Simulation summary

Calculations on Sr3EuRhO6 (11-20) (No. 167) (outermost layer 2 Sr, subsurface 2 O) with DFT-r2SCAN yield a tensile surface stress averaged over directions of 0.7 N/m.
With DFT-r2SCAN, we obtain for a random alloy of La0.5Y0.5NbO4 (C2/c) a mixing energy of 10.2 meV/atom, an interaction parameter of 0.244 eV per shared site, a density of 5.71 g/cm³ and a volume above Vegard's law of 0.0 %.